- the reaction BHOC(CH3)(CHC(CH3)(O))* → BOC(CH3)(CHC(CH3)(O))* + H* on Rh(100): optB88-vdW//rev-vdW-DF2 (remark: the same calculation in rev-vdW-DF2 missed its lab check; a bond is so stretched that an adsorbate may be little more than its pieces) forward barrier Ea,fwd, referenced to the adsorbed reactant 0.01 eV
- Al–N(CH3)2 bond cleavage, Al(N(CH3)2)* → Al* + N(CH3)2*, on Al/Ru-terminated RuAl (110): harmonic transition-state theory on RPBE//rev-vdW-DF2 lg(k_fwd/s⁻¹) at 200 °C -3.6, lg(k_fwd/s⁻¹) at 300 °C -1.0, lg(k_fwd/s⁻¹) at 400 °C 0.8, log10 of the reverse reaction rate per site in s⁻¹ at unit coverages and 300 °C 9.3
- amorphous In-Ga oxide (In:Ga = 1:5), Ga atom (bonded to 4 O; to 5 O without the defect; 3.40 Å from the defect) at an O vacancy (charge +2; the missing O was bonded to 1 In and 2 Ga; nearest metals In at 1.9 Å, Ga at 2.0 Å, Ga at 2.6 Å, Ga at 2.7 Å and In at 3.3 Å): r2SCAN (remark: not checked against measurements; a learned potential made the glass; includes a lasting rearrangement of the glass; without the cell's charged background, about 0.2 eV higher per unit of positive charge; with the core hole its sign may differ) initial-state Ga 1s core-level shift (CLS) from the mean Ga binding energy in the defect-free film 0.20 eV, Ga 1s binding energy shift without final-state effects, relative to the same atom in the absence of the defect 0.04 eV
- bare iridium (111) substrate, band of the symmetric Ir-Si stretch of Si bonded to two C and two Ir (mixed with the skeletal bend at Si bonded to two C and two Ir; one mode per cell) at the reacting site after the step SiMe3* → SiMe2* + Me* (earlier: SiMe3(NMe2) dissociates at its bond to NMe2), 1.0 nm² supercell: rev-vdW-DF2 (remark: the product may have lower forms) average interatomic distance in the bonds that stretch 2.389 angstrom
- Si(111) with a full monolayer of OH groups in on-top sites, band of the bend of OH bonded to Si (4 modes per cell) at the reacting site after the step O-H* + SiMe3(NMe2) → O-SiMe3* + HNMe2, 1.2 nm² supercell: rev-vdW-DF2 (remark: an idealized termination; the product may have lower forms) intensity-weighted band centre (harmonic) 915 1/cm
- a bilayer of HfSSe (Se-Hf-S from the bottom) on ZrS2 in AbC BaC stacking, sites lettered from the bottom, anions in capitals, strained to a common lattice: rev-vdW-DF2 (remark: not checked against measurements) VB edge position relative to E_vac on the upper side -5.901 eV, E_CBM w.r.t. the vacuum above the top surface -5.512 eV
- β-Si3N4 (space group P63/m), Ta on Si's site, charge -1, atom: N with 2 Si at 1.68 to 1.70 Å and 1 Ta at 1.99 Å, 2.0 Å from the defect: PBEsol ΔSCF on r²SCAN geometries (remark: such values missed their lab check; the ground state's spin is unsure) nitrogen 1s core-electron binding energy minus its value at the same site in the defect-free lattice -1.03 eV, N 1s BE shift referenced to the mean over N sites in the pristine host -1.32 eV
- hexagonal La2O3 (space group P-3m1), La-site Y neighboring H in an interstitial position, charge -1, Cs symmetry, local vibrational mode: the 4th highest of 4, mostly of atoms other than the defect's H: r2SCAN (remark: its lab check passed, but had no case like this; may lie within the host's longitudinal optical band) vibrational frequency in the harmonic approximation 562 1/cm
- nitrogen dangling bond with three Ga neighbours plus an added F atom, near the interface of an Al2SiO5 on GaN(0001) stack, at a depth of 1.2 Å in GaN, measured from interface 2 between its N face (000-1) and Al2SiO5: r2SCAN (remark: one site in one model; a lower structure may be missing; the passivant doesn't stay bonded at the defect; the defect moves or rebonds away from this site; its depth differs with its charge; the same calculation in HSE06 missed its lab check) Et − Ev (-1/-2), GaN 1.35 eV
- vacant O site in amorphous In–Sn–Zn oxide (In:Sn:Zn = 4:1:1), site mean: HISS (remark: a learned potential made the glass; leaves out levels buried in the valence band, so may be too shallow; some of its traps are shallow in r2SCAN, and may ionise in a larger cell) Ed − EC (filled KS defect level), q = 0 -1.22 eV
- gaseous Pd(OH)(dmap), name: (1-dimethylamino-2-propoxo)(hydroxo)palladium: G0W0@ωB97X-D3(BJ)//ωB97X-D3(BJ) (remark: not checked against measurements) vertical ionization energy from occupied level 1 (counted from the HOMO, degenerate levels as one) 8.1 eV, vertical ionization energy from occupied level 2 (counted from the HOMO, degenerate levels as one) 8.6 eV, vertical ionization energy from occupied level 3 (counted from the HOMO, degenerate levels as one) 9.1 eV, vertical ionization energy from occupied level 4 (counted from the HOMO, degenerate levels as one) 9.4 eV, vertical ionization energy from occupied level 5 (counted from the HOMO, degenerate levels as one) 10.1 eV, vertical ionization energy from occupied level 6 (counted from the HOMO, degenerate levels as one) 11.1 eV
- monoclinic ZrO2, O-site Cl neighboring an O-site vacancy, charge 0, spin 1/2, on the O site with 3 Zr at a mean 2.09 Å and the O site with 3 Zr at a mean 2.09 Å, about C1 symmetry, nucleus: Zr with 6 O at 2.03 to 2.32 Å and 1 Cl at 2.47 Å, 4.59 Å from the atom with the most spin: HSE06 (remark: hardly checked against measurements for such a metal; much of the isotropic part may be the PAW potential's error; the isotropic part is numerically unsure by about 3 MHz; the orbital term is left out, and may be large; the isotropic part lacks core polarization) ⁹¹Zr isotropic hyperfine coupling constant -5.68 MHz